Calculated properties

the reaction Ru(Me-amd)2(CO)2* → Ru(CH3NC(CH3)NCH2)(Me-amd)(CO)2* + H* on Ru(0001) precovered with 7.5 O per nm², 1.59 nm² cell, Me-amd: N,N'-dimethylacetamidinate | rev-vdW-DF2 (remark: this method missed its lab check on clean surfaces' barriers; the clean surface was searched harder than the layer) | ΔETS relative to the clean surface (gas-phase reference for both) 1.26 eV